Calculated properties

## Sr₃Zn₄Ga₄ in Immm
r2SCAN meta-GGA results
400–700 nm absorption cross section per volume of a sphere in water in the small-particle limit: 23 μm²/μm³
700–1350 nm absorption cross section per volume of a sphere in water in the small-particle limit: 7.3 μm²/μm³

## NbPd₁₄Zn in P4/mmm
r2SCAN meta-GGA results
400–700 nm absorption cross section per volume of a sphere in water in the small-particle limit: 13 μm²/μm³
700–1350 nm absorption cross section per volume of a sphere in water in the small-particle limit: 3.1 μm²/μm³

## Sr₆Ag₅Zn in Cmmm
r2SCAN meta-GGA results
400–700 nm absorption cross section per volume of a sphere in water in the small-particle limit: 33 μm²/μm³
700–1350 nm absorption cross section per volume of a sphere in water in the small-particle limit: 13 μm²/μm³

## Sc₃Ta₂NbC₆ in C2/m
r2SCAN meta-GGA results
400–700 nm absorption cross section per volume of a sphere in water in the small-particle limit: 17 μm²/μm³
700–1350 nm absorption cross section per volume of a sphere in water in the small-particle limit: 6.4 μm²/μm³

## BaCaPd₂Al₄ in Amm2
r2SCAN meta-GGA results
400–700 nm absorption cross section per volume of a sphere in water in the small-particle limit: 24 μm²/μm³
700–1350 nm absorption cross section per volume of a sphere in water in the small-particle limit: 7.2 μm²/μm³

## AgZn₈Ga₂ in C2/m
r2SCAN meta-GGA results
400–700 nm absorption cross section per volume of a sphere in water in the small-particle limit: 5.4 μm²/μm³
700–1350 nm absorption cross section per volume of a sphere in water in the small-particle limit: 1.9 μm²/μm³

## CaNb₄O₆ in P4/mmm
r2SCAN meta-GGA results
400–700 nm absorption cross section per volume of a sphere in water in the small-particle limit: 17 μm²/μm³
700–1350 nm absorption cross section per volume of a sphere in water in the small-particle limit: 6.7 μm²/μm³

## Zn₇Al in I4/mmm
r2SCAN meta-GGA results
400–700 nm absorption cross section per volume of a sphere in water in the small-particle limit: 7.5 μm²/μm³
700–1350 nm absorption cross section per volume of a sphere in water in the small-particle limit: 0.28 μm²/μm³